DFT results

- beta-Si3N4 [P63/m], Ti on Si's site next to a vacancy of N, charge -1, on the N site with 3 Si at 1.73 Å, atom: N with 2 Si at 1.69 to 1.70 Å and 1 Ti at 1.96 Å, 2.0 Å from the defect: DFT (r2SCAN) (remark: the vacancy's electrons may be shared out unevenly) net Bader charge on N in the ground state -2.11 e, Bader charge difference Δq of N (defective minus pristine crystal) 0.20 e